Computed values

Compound, Space group, System, Method, Remark, Result
ordered SnTe0.5Se0.5, P4/mmm, -, mBEEF, doubtful: the cell and its end members may not have kept one structure, energy of mixing from SnTe and SnSe in the Fm-3m structure 30.14 meV/atom
Pd6Au5Ag, P2/m, -, EAM (force field), -, bulk modulus 173 GPa
RbAg3Te2, C2/m, "(1 1 0) face, 13.0-Å-thick slab", TM, -, electron affinity 3.13 eV
Nb48Te15Br, Pm-3, -, HSE06 hybrid DFT, -, density of states within about 0.4 eV of the Fermi level 0.451 states/eV per atom